DFT results

| crystal | symmetry | case | method | remark | carbon-13 contact hyperfine coupling [MHz] | ¹³C anisotropic hyperfine parameter b (A∥ = a + 2b) [MHz] |
|---|---|---|---|---|---|---|
| 4H-SiC | P63mc | As on Si's site next to interstitial H, 4H polytype, charge +1, spin 1/2, on the quasi-cubic site of Si, about Cs symmetry, nucleus: C with 3 Si at 1.89 to 1.90 Å and 1 As at 1.92 Å, 1.92 Å from the atom with the most spin | r2SCAN on HSE06 geometries | this charge is never the stable one; in a test radical the isotropic part was over 25% off the all-electron value | 26.3 | 7.92 |